Formula & Space group & Method & Result \\
\hline
orthorhombic Ir$_{2}$RhMg & Imm2, #44 & r²SCAN & C$_{44}$ 96.4 GPa; C$_{55}$ 132 GPa; C$_{66}$ 87.7 GPa \\
monoclinic MnCsICl$_{6}$ & C2, #5 & HSE06 & calculated min. direct gap 1.39 eV; calculated fundamental gap including spin–orbit effects 1.30 eV \\
rhombohedral RhGaZn$_{3}$O$_{6}$ & R3m, #160 & r2SCAN shifted to the HSE06 gap & long-wavelength index of refraction 2.10; high-frequency dielectric constant 4.40; refractive index at a wavelength of 589 nm 2.18; optical anisotropy Δn in the long-wavelength limit 0.127; refractive-index anisotropy at 589 nm 0.151; direct absorption edge (α = 1 μm⁻¹) 3.46 eV \\
Sc4Rh3Au & Pmmm & r²SCAN & calculated fundamental gap including spin–orbit effects 0.00 eV \\
tetragonal RhSbO$_{4}$ & I4$_{1}$md, #109 & r2SCAN shifted to the HSE06 gap & long-wavelength index of refraction 2.38; high-frequency dielectric constant 5.65; refractive index at a wavelength of 589 nm 2.53; optical anisotropy Δn in the long-wavelength limit 0.185; refractive-index anisotropy at 589 nm 0.178; direct absorption edge (α = 1 μm⁻¹) 2.63 eV \\
monoclinic C$_{16}$H$_{8}$F$_{4}$N$_{2}$S$_{2}$ & P2$_{1}$/c, #14 & r2SCAN+rVV10 shifted to the HSE06 gap & long-wavelength index of refraction 1.85; high-frequency dielectric constant 3.42; refractive index at a wavelength of 589 nm 1.91; optical anisotropy Δn in the long-wavelength limit 0.123; refractive-index anisotropy at 589 nm 0.140; Abbe number V$_{d}$ 17 \\
monoclinic Nb$_{3}$FeSe$_{8}$S$_{2}$ & Pm, #6 & r2SCAN+rVV10 & E$_{F}$-referenced center of mass of the occupied S 3p partial DOS -3.67 eV \\
orthorhombic Ag$_{3}$Y$_{3}$La$_{2}$ & Immm, #71 & r²SCAN & C$_{11}$ 67.1 GPa; C$_{12}$ 34.5 GPa; C$_{13}$ 51.0 GPa; C$_{22}$ 76.3 GPa; C$_{23}$ 37.5 GPa; C$_{33}$ 81.7 GPa \\
LaIn2Bi3 & Cmmm & r2SCAN+rVV10 & La 5d projected DOS at the Fermi level (states/eV per La atom) 0.48; La 4f projected DOS at the Fermi level (states/eV per La atom) 0.11; In 5s projected DOS at the Fermi level (states/eV per In atom) 0.065; In 5p projected DOS at the Fermi level (states/eV per In atom) 0.17; Bi 6s projected DOS at the Fermi level (states/eV per Bi atom) 0.027; Bi 6p projected DOS at the Fermi level (states/eV per Bi atom) 0.35 \\
tetragonal Ni$_{2}$Dy$_{5}$Sb & I4/mcm, #140 & r²SCAN & nearest-neighbour Ni–Ni distance 2.82 Å; Dy–Ni nearest-neighbor distance 2.83 Å; Dy–Sb nearest-neighbor distance 3.25 Å \\
TaNi12Sn3 & P4/mmm & r²SCAN & width of the hyperbolic region 0.00 eV; ⟨ε$_{2}$^inter⟩ (800–2500 nm) 59 \\
orthorhombic TiNaRb$_{2}$F$_{6}$ & Immm, #71 & r2SCAN+U & m$_{e}$* 26.00 m0 \\
monoclinic Al$_{2}$Ga$_{2}$Sr$_{3}$ & C2/m, #12 & r²SCAN & Sr 4d projected DOS at the Fermi level (states/eV per Sr atom) 0.39; Ga 4s projected DOS at the Fermi level (states/eV per Ga atom) 0.020; Ga 4p projected DOS at the Fermi level (states/eV per Ga atom) 0.65; Al 3p projected DOS at the Fermi level (states/eV per Al atom) 0.30 \\
monoclinic GaIn$_{2}$Ag$_{8}$ & C2/m, #12 & r²SCAN & interband contribution to ε$_{2}$ at 3 eV 6.6; interband contribution to ε$_{2}$ at 5 eV 3.4 \\
PbSnS3 & Pnma & r2SCAN+rVV10 shifted to the HSE06 gap & refractive index n$_{a}$ at 589 nm 3.33; index of refraction along b at a wavelength of 589 nm 3.30; index of refraction for c-polarized light (589 nm) 3.31 \\
MgNi4Sn & F-43m & r²SCAN & Ni 3d projected DOS at the Fermi level (states/eV per Ni atom) 1.08; Sn 5s projected DOS at the Fermi level (states/eV per Sn atom) 0.13; Sn 5p projected DOS at the Fermi level (states/eV per Sn atom) 0.48 \\
orthorhombic K$_{3}$B$_{5}$O$_{10}$H$_{2}$ & Fdd2, #43 & r²SCAN & calculated min. direct gap 5.54 eV \\
orthorhombic TlNa$_{3}$Cl$_{4}$ & Pmmm, #47 & r2SCAN+rVV10 shifted to the HSE06 gap & direct absorption edge (α = 1 μm⁻¹) 4.11 eV; calculated offset of the absorption onset above the band gap 0.42 eV; direct absorption edge (α = 10 μm⁻¹) 4.49 eV; 589 nm absorption coefficient due to k-conserving transitions 0.00 per μm; ideal PCE at 0.5 μm absorber thickness (direct transitions only) 0.1 % \\
orthorhombic In$_{5}$As$_{3}$Se$_{3}$ & Pmm2, #25 & r2SCAN+rVV10 & As 4p-band center vs. VBM (occupied states) -2.77 eV; selenium 4p occupation number per atom 4.5; Se 4p-band center vs. VBM (occupied states) -2.48 eV \\
Zr2AgGa & Fm-3m & r²SCAN & calculated electronic band gap 0.00 eV \\
Rb2SrSn2S4 & C2/m & HSE06 & calculated electronic band gap 1.37 eV \\
W5Si3-type Cr$_{5}$Si$_{3}$ & - & r²SCAN & nearest-neighbour Cr–Cr distance 2.32 Å; nearest-neighbour Si–Si distance 2.32 Å; Cr–Si nearest-neighbor distance 2.43 Å \\
tetragonal Zn$_{8}$Co$_{4}$Hf & I4/mmm, #139 & r²SCAN & mean atomic volume 13.4 Å3/atom \\
orthorhombic Cu$_{2}$LaAsN & Cmcm, #63 & r²SCAN & arsenic 4s occupation number per atom 1.6; E$_{F}$-referenced center of mass of the occupied As 4s partial DOS -11.59 eV; arsenic 4p occupation number per atom 4.0; E$_{F}$-referenced center of mass of the occupied As 4p partial DOS -3.67 eV; nitrogen 2p occupation number per atom 4.2; E$_{F}$-referenced center of mass of the occupied N 2p partial DOS -2.67 eV \\